Compound	System	Functional	Remark	Result
amorphous SiO2 with 4.1 OH per nm²	band of the rock of CH3 bonded to N (mixed with the antisymmetric N-C stretch of CH3 bonded to N; the 4th highest in wavenumber of 4 such; one mode per cell) at the reacting site before the step O-H* + O-SiMe2(NMe2)* → (O)2SiMe2* + HNMe2 (earlier: SiMe2(NMe2)2 binds at O-H and loses NMe2 as HNMe2), 1.5 nm² cell	GGA-PBEsol	not checked against measurements; one small patch, and a learned potential made the glass	IIR per cell (E ⊥ surface) 29 km/mol
H-covered Ge(111)	band of the scissor of AsH2 bonded to Ge (one mode per cell) at the reacting site after the step AsH3(g) + H* → AsH2* + H2(g) (at a surface Ge atom), 1.2 nm² cell	GGA-PBEsol	not checked against measurements; the product may have lower forms	IIR per cell (E ⊥ surface) 0.7 km/mol
otherwise hydrogen-terminated Si(110) surface	band of the Si-H stretch of SiH bonded to three Si (2 modes per cell) at the reacting site after the step SiH3Cl(g) → SiH3* + Cl* (at two bonded surface atoms (bare Si and bare Si)), 1.3 nm² cell	GGA-PBEsol	not checked against measurements; the product may have lower forms	IIR per cell (E ⊥ surface) 10 km/mol
β-Si3N4(0001) with NH2 and NH coverages of 6.0 and 6.0 nm⁻²	band of the rock of CH3 bonded to C (the higher in wavenumber of 2 such; 2 modes per cell) at the reacting site after the step N-H* + Hf(MeCp)2Me(OMe) → N-Hf(MeCp)2(OMe)* + CH4, 1.5 nm² cell	GGA-PBEsol	not checked against measurements; the product may have lower forms; rough, from few k-points	IR band intensity per simulation cell (sum over both field directions parallel to the surface) 8.9 km/mol
hydroxylated (0001) surface of wurtzite ZnO with 5.6 bridging OH groups per nm²	band of the bend of OH bonded to three Zn (the higher in wavenumber of 2 such; one mode per cell) at the reacting site after the step O-H* + SiMe3(NMe2) → O-SiMe3* + HNMe2, 1.1 nm² cell	rev-vdW-DF2	not checked against measurements; the slab has an unscreened polarization field; the product may have lower forms	IIR per cell (E ⊥ surface) 0.2 km/mol
AlN(10-10) fully covered with Al–NH2 and N–H groups (one adsorbate per top-layer Al or N)	band of the antisymmetric N-H stretch of weakly hydrogen-bonded NH2 bonded to Al (3 modes per cell) at the reacting site before the step N-H* + Hf(NEtMe)4 → N-Hf(NEtMe)3* + HNEtMe, 0.9 nm² cell	r2SCAN+rVV10	not checked against measurements	IIR per cell (E ⊥ surface) 1.0 km/mol
GaN(10-10), with one F on each top Ga and one H on each top N	band of the N-H stretch of hydrogen-bonded NH bonded to three Ga (6 modes per cell), 1.0 nm² cell	r2SCAN+rVV10	not checked against measurements	IIR per cell (E ⊥ surface) 110 km/mol
amorphous HfO2 with a surface OH density of 6.7 nm⁻²	band of the bend of OH bonded to two Hf (the 3rd highest in wavenumber of 5 such; 3 modes per cell), 1.2 nm² cell	GGA-PBEsol	not checked against measurements; one small patch, and a learned potential made the glass; rough, from few k-points	IR band intensity per simulation cell (sum over both field directions parallel to the surface) 250 km/mol
(000-1)-oriented 4H-SiC with bilayer surface steps and an adlayer of H	band of the Si-H stretch of SiH3 bonded to Si (3 modes per cell) at the reacting site after the step SiH2(g) + H* → SiH3* (at a surface Si atom at a step's edge; with very narrow terraces), 2.6 nm² cell	r2SCAN+rVV10	not checked against measurements; the product may have lower forms	IIR per cell (E ⊥ surface) 47 km/mol